DFT results

tetragonal YLa4Mg3 (P4/mmm), lutetium-for-yttrium substitution, 1 out of 4 by OFR2 (remark: doubtful: it includes the strain energy of another functional's geometry) → ΔE_sub 0.00 eV
cubic ZnIrMnTi (110) surface (F-43m), slab thickness = 4.2 Å by mBEEF (remark: doubtful) → DOS near E_F (about ±0.2 eV) 0.739 states/eV per atom, DOS spin polarization near E_F -40.87 %, maximum atom-resolved spin moment 3.949 μ_B
tetragonal Ru2MgGe2 (100) surface (I4/mmm), slab thickness = 8.4 Å by DFT (r2SCAN) → mean nearest-neighbor separation 2.501 Å, distance between the top and bottom atomic planes of the slab 6.645 Å, minimum interatomic distance 2.384 Å
hexagonal Ni12U2P7 (P-6), hafnium-for-uranium substitution (18-fold site), 1 out of 4 by hybrid DFT (HSE06) (remark: doubtful: it includes the strain energy of another functional's geometry) → ΔE_sub -0.11 eV
tetragonal ZrYGe (P4/nmm) by DFT (r2SCAN) → DOS near E_F (about ±0.2 eV) 0.681 states/eV per atom
Sr2CuO2ClBr (I4mm), (100) surface, 9.8 Å film by hybrid DFT (HSE06) → E_vac − E_F 4.47 eV
In4GaP5 (I-4m2), (100) surface, 4.1 Å film by hybrid DFT (HSE06) → E_vac − E_CBM 3.59 eV
tetragonal InLa2Ca (P4/mmm), neutral vacant calcium site, supercell size: 32 atoms, reference: pure elements by DFT (r2SCAN) → defect formation enthalpy ΔH_f 0.54 eV
BaCuSi (P213), (001) surface, 13.1 Å film by DFT (r2SCAN) → calculated band-gap energy 0.00 eV
orthorhombic CrFr2Se2 (Ibam), lithium-for-chromium substitution, 1 out of 6 by HISS → net magnetic moment of the simulation cell (spin only) 19 μ_B, maximum atom-resolved spin moment 3.541 μ_B
tetragonal AgIrBa2N (P4/mmm) by MVS → DOS near E_F (about ±0.4 eV) 0.385 states/eV per atom
trigonal CuSrNaF6 (P312), neutral copper self-interstitial, supercell size: 27 atoms, reference: pure elements by DFT (r2SCAN) (remark: doubtful) → defect formation enthalpy ΔH_f -1.89 eV